{"formula": "Ru5Mg2B4", "sg": "Pbam", "xc": "GGA-PBEsol", "superconducting Tc for a Coulomb pseudopotential of 0.10 [K]": 0.00, "superconducting Tc for a Coulomb pseudopotential of 0.16 [K]": 0.00}
{"formula": "CrB-type SrGe", "sg": "Cmcm", "xc": "r2SCAN meta-GGA", "superconducting Tc for a Coulomb pseudopotential of 0.10 [K]": 0.00, "superconducting Tc for a Coulomb pseudopotential of 0.16 [K]": 0.00}
{"formula": "MnP-type PtGe", "xc": "PBEsol + spin-orbit coupling", "superconducting Tc for a Coulomb pseudopotential of 0.10 [K]": 0.21, "superconducting Tc for a Coulomb pseudopotential of 0.16 [K]": 0.00}
{"formula": "Al4GaAu3Y2", "sg": "P-4m2", "xc": "PBEsol + spin-orbit coupling", "superconducting Tc for a Coulomb pseudopotential of 0.10 [K]": 0.62, "superconducting Tc for a Coulomb pseudopotential of 0.16 [K]": 0.12}
{"formula": "Ga2Pt2ScY", "sg": "P-3m1", "xc": "PBEsol + spin-orbit coupling", "superconducting Tc for a Coulomb pseudopotential of 0.10 [K]": 1.9, "superconducting Tc for a Coulomb pseudopotential of 0.16 [K]": 0.82}
{"formula": "L12 Tl3La", "xc": "r2SCAN meta-GGA", "superconducting Tc for a Coulomb pseudopotential of 0.10 [K]": 1.8, "superconducting Tc for a Coulomb pseudopotential of 0.16 [K]": 0.79}
{"formula": "WTa", "sg": "Cm", "xc": "PBEsol + spin-orbit coupling", "superconducting Tc for a Coulomb pseudopotential of 0.10 [K]": 0.00, "superconducting Tc for a Coulomb pseudopotential of 0.16 [K]": 0.00}
{"formula": "IrSrGe3", "sg": "I4mm", "xc": "PBEsol + spin-orbit coupling", "superconducting Tc for a Coulomb pseudopotential of 0.10 [K]": 0.56, "superconducting Tc for a Coulomb pseudopotential of 0.16 [K]": 0.00}
{"formula": "Ir3V", "sg": "Pm-3m", "xc": "PBEsol + spin-orbit coupling", "superconducting Tc for a Coulomb pseudopotential of 0.10 [K]": 0.00, "superconducting Tc for a Coulomb pseudopotential of 0.16 [K]": 0.00}
{"formula": "Pd7Se4", "sg": "P21212", "xc": "r2SCAN meta-GGA", "superconducting Tc for a Coulomb pseudopotential of 0.10 [K]": 0.48, "superconducting Tc for a Coulomb pseudopotential of 0.16 [K]": 0.00}
{"formula": "L11 PtCu", "sg": "R-3m", "xc": "r2SCAN meta-GGA", "superconducting Tc for a Coulomb pseudopotential of 0.10 [K]": 0.00, "superconducting Tc for a Coulomb pseudopotential of 0.16 [K]": 0.00}
{"formula": "CrB-type RuTh", "xc": "PBEsol + spin-orbit coupling", "superconducting Tc for a Coulomb pseudopotential of 0.10 [K]": 0.31, "superconducting Tc for a Coulomb pseudopotential of 0.16 [K]": 0.00}
{"formula": "SnHgSr", "sg": "P63mc", "xc": "PBEsol + spin-orbit coupling", "superconducting Tc for a Coulomb pseudopotential of 0.10 [K]": 0.00, "superconducting Tc for a Coulomb pseudopotential of 0.16 [K]": 0.00}
{"formula": "RuLaSi2", "sg": "P21/m", "xc": "r2SCAN meta-GGA", "superconducting Tc for a Coulomb pseudopotential of 0.10 [K]": 3.1, "superconducting Tc for a Coulomb pseudopotential of 0.16 [K]": 1.1}
{"formula": "PbPdLa", "sg": "P-62m", "xc": "PBEsol + spin-orbit coupling", "superconducting Tc for a Coulomb pseudopotential of 0.10 [K]": 0.00, "superconducting Tc for a Coulomb pseudopotential of 0.16 [K]": 0.00}
{"formula": "AlLuSi", "sg": "Cmcm", "xc": "r2SCAN meta-GGA", "superconducting Tc for a Coulomb pseudopotential of 0.10 [K]": 0.00, "superconducting Tc for a Coulomb pseudopotential of 0.16 [K]": 0.00}
{"formula": "SnRhPt2", "sg": "P4/mmm", "xc": "PBEsol + spin-orbit coupling", "superconducting Tc for a Coulomb pseudopotential of 0.10 [K]": 0.40, "superconducting Tc for a Coulomb pseudopotential of 0.16 [K]": 0.00}
{"formula": "Zn2Au2Pd", "sg": "R-3m", "xc": "PBEsol + spin-orbit coupling", "superconducting Tc for a Coulomb pseudopotential of 0.10 [K]": 0.00, "superconducting Tc for a Coulomb pseudopotential of 0.16 [K]": 0.00}
{"formula": "SrLaPt2As2", "sg": "P-3m1", "xc": "r2SCAN meta-GGA", "superconducting Tc for a Coulomb pseudopotential of 0.10 [K]": 0.00, "superconducting Tc for a Coulomb pseudopotential of 0.16 [K]": 0.00}
{"formula": "InHf2C MAX phase", "xc": "r2SCAN meta-GGA", "superconducting Tc for a Coulomb pseudopotential of 0.10 [K]": 0.00, "superconducting Tc for a Coulomb pseudopotential of 0.16 [K]": 0.00}
{"formula": "Ti3ZrN4", "sg": "Cmmm", "xc": "r2SCAN meta-GGA", "superconducting Tc for a Coulomb pseudopotential of 0.10 [K]": 17, "superconducting Tc for a Coulomb pseudopotential of 0.16 [K]": 10}
{"formula": "NiHf2", "sg": "I4/mcm", "xc": "PBEsol + spin-orbit coupling", "superconducting Tc for a Coulomb pseudopotential of 0.10 [K]": 0.69, "superconducting Tc for a Coulomb pseudopotential of 0.16 [K]": 0.13}
{"formula": "SnCa", "sg": "Cmcm", "xc": "r2SCAN meta-GGA", "superconducting Tc for a Coulomb pseudopotential of 0.10 [K]": 0.00, "superconducting Tc for a Coulomb pseudopotential of 0.16 [K]": 0.00}
{"formula": "fluorite-type Ga2Au", "xc": "r2SCAN meta-GGA", "superconducting Tc for a Coulomb pseudopotential of 0.10 [K]": 1.7, "superconducting Tc for a Coulomb pseudopotential of 0.16 [K]": 0.66}